When MoO2(acac)2 adsorbed on Mo(110) precovered with 4.6 H per nm² (1.75 nm² cell, acac: acetylacetonate) is calculated with rev-vdW-DF2 (remark: an adsorbed state may be short-lived), the longest C-O bond length within the adsorbate is 1.44 Å.